Computed values

H2CoSO5 in C2/c, N substituting for O (next to 1 H and 1 S), 10% N by DFT-r2SCAN (remark: doubtful) => calculated width of the largest electronic gap close to EF 1.672 eV
As3SbSe8 in Cm, No. 8 by PET-MAD-S 1.6+D3(BJ) (machine-learned potential) => frequency of the highest optical mode at Γ in the computed cell 279.1 cm-1, ΔH_mix relative to AsSe2 (C2/m) and SbSe2 (C2/m) 5.147 meV atom⁻¹